{"formula": "interstitial Mg in amorphous Ti₄₂C₁₇N₄₁", "case": "seeded in the largest open-volume sites and relaxed, site-averaged", "xc": "RPBE on r²SCAN geometries", "remark": "not checked against measurements; a learned potential made the glass", "solution energy (against bulk Mg) [eV]": -0.46}
{"formula": "zinc-blende AlP", "sg": "F-43m", "case": "interstitial Ni", "xc": "DD-RSH-CAM", "distance from the Ni atom to its nearest neighbour, P (charge +2) [Å]": 2.39, "distance from the Ni atom to its nearest neighbour, P (charge +1) [Å]": 2.37}
{"formula": "α-cristobalite SiO₂(101) with 4.9 Q³ silanols/nm²", "case": "C atom (in C6H17N3Sn; bonded to 2 H and N) of the adsorbed product of the step O-Sn(NMe2)3* + H → O-Sn(NMe2)2(NMeCH2)* + H2 (earlier: Sn(NMe2)4 binds at O-H and loses NMe2 as HNMe2), adsorption density 0.61 nm⁻²", "xc": "r²SCAN ΔSCF on r²SCAN+rVV10 geometries", "remark": "not checked against measurements; the product may have lower forms; about the mean of a spin-split line", "core-level C 1s binding-energy shift (relative to C bonded to 3 H and N in gaseous Sn(NMe2)4) [eV]": -0.54, "initial-state part of the C 1s shift (relative to C bonded to 3 H and N in gaseous Sn(NMe2)4) [eV]": 0.62, "final-state (screening) part of the C 1s shift (relative to C bonded to 3 H and N in gaseous Sn(NMe2)4) [eV]": -1.16}
{"formula": "clean Cu(111)", "case": "F atom (in F3S, which has no bond to the surface; bonded to S; one of 3 alike) of reacted SF6 (split into F3S (with no bond to the surface) and 3 × F (on Cu)), adsorption density 1.14 nm⁻²", "xc": "PBEsol ΔSCF on r²SCAN+rVV10 geometries", "remark": "its lab check passed, but had no case like this; other products may be lower; a charge-transfer final state, so the main line may lie higher", "core-level F 1s binding energy (from the Fermi level, calibrated to one measured line) [eV]": 687.32}
{"formula": "isolated neutral Ti–Rh diatomic system", "case": "lowest state found, E(AB) − E(A) − E(B)", "xc": "scalar-relativistic MP2", "remark": "not checked against measurements", "interaction energy (0.7 Å apart) [eV]": 530.2, "interaction energy (0.8 Å apart) [eV]": 297.4, "interaction energy (0.9 Å apart) [eV]": 171.2, "interaction energy (1 Å apart) [eV]": 99.80, "interaction energy (1.1 Å apart) [eV]": 57.39, "interaction energy (1.2 Å apart) [eV]": 31.08}
{"formula": "wurtzite gallium nitride", "sg": "P6₃mc", "case": "gallium monovacancy next to a fluorine interstitial, charge +1, spin 3/2, about C3v symmetry, nucleus: Ga with 4 N at 1.94 to 1.98 Å, 4.94 Å from the atom with the most spin", "xc": "HSE06", "remark": "a state with opposed spins is lower; the ground state is unsure; the isotropic part lacks core polarization", "principal ⁶⁹Ga hyperfine value (smallest in size) [MHz]": -2.21, "principal ⁶⁹Ga hyperfine value (middle in size) [MHz]": -3.21, "principal ⁶⁹Ga hyperfine value (largest in size) [MHz]": -3.21}
{"formula": "O/Al₃Ta(110) adlayer system with atomic O on the Al termination", "case": "1.4 nm² surface supercell", "xc": "r²SCAN+rVV10//rev-vdW-DF2", "remark": "not checked against measurements; lies above a mixture of thinner and denser layers in rev-vdW-DF2", "mean formation energy per adsorbate (4.3 per nm², against O2(g)) [eV]": -4.20, "mean formation energy per adsorbate (8.6 per nm², against O2(g)) [eV]": -4.13, "mean formation energy per adsorbate (10.8 per nm², against O2(g)) [eV]": -4.15}
{"formula": "SiH₄ on the Mo/Si-terminated (110) surface of tetragonal MoSi₂", "xc": "RPBE//rev-vdW-DF2", "remark": "the same calculation in rev-vdW-DF2 missed its lab check", "adsorption energy (negative if bound) [eV]": -0.62}
{"formula": "amorphous InGaZnO4 with 6.9 OH per nm²", "case": "Si atom (bonded to 3 H and N, and to O of the surface) of intact adsorbed SiH3(NMe2), coverage 0.86 per nm²", "xc": "r²SCAN on r²SCAN+rVV10 geometries", "remark": "one small patch, and a learned potential made the glass; the surface is metastable, as it has a lower form; partly dissociated, with a bond stretched by over 18%", "Bader charge of Si (ground state) [e]": 2.80, "Bader charge of Si (with the core hole, counting its charge) [e]": 2.14, "adsorbate's gain of Bader electrons with the core hole (which overstates the charge transfer)": 0.26}
{"formula": "3-layer stack of GaS in AbbA CaaC AccA stacking", "case": "stacking listed bottom to top, anions in uppercase", "xc": "r²SCAN+rVV10", "remark": "not checked against measurements", "mean electrostatic potential at layer 2's atoms minus layer 1's (from the bottom) [mV]": 17.1, "electron transfer upward from layer 1 to layer 2 [×10¹² cm⁻²]": -0.55, "mean electrostatic potential at layer 3's atoms minus layer 2's (from the bottom) [mV]": -6.2, "electron transfer upward from layer 2 to layer 3 [×10¹² cm⁻²]": 0.03}
{"formula": "gaseous OCH3", "case": "name: methoxy radical", "xc": "B2GP-PLYP-D3(BJ)//ωB97X-D3(BJ)", "remark": "not checked against measurements", "vertical ionization energy [eV]": 10.83, "adiabatic ionization energy (the cation is rearranged) [eV]": 7.17, "vertical electron affinity [eV]": 1.32, "anion vertical detachment energy [eV]": 1.65}
{"formula": "a-Al₂O₃ slab with 7.2 surface OH per nm²", "case": "reaction [C2H3O2]* + Ru(tmm)(CO)3 → [C2H3O2]Ru(tmm)(CO)2* + CO (Ru(tmm)(CO)3 = tricarbonyl(trimethylenemethane)ruthenium) at a full inhibitor layer of acetic acid (bound by AcOH + OH* → C2H3O2* + H2O; 5.4 per nm²), less one molecule per cell,, supercell area 1.11 nm², p_gas = 10 Pa", "xc": "transition-state theory on optB88-vdW//r²SCAN+rVV10", "remark": "not checked against measurements; an unconfirmed saddle; one patch of a glass that a learned potential made; the reference layer relaxed to a lower form; the slab has a lower form; with estimated vibrations", "Arrhenius activation energy of the reaction from the adsorbed state (250 °C) [eV]": 1.83, "log10 of the rate constant of the reaction from the adsorbed state in s⁻¹ (250 °C)": -5.7, "log10 of the reverse rate constant in s⁻¹ (250 °C)": 5.7, "log10 of the reaction probability per collision (250 °C)": -16.9}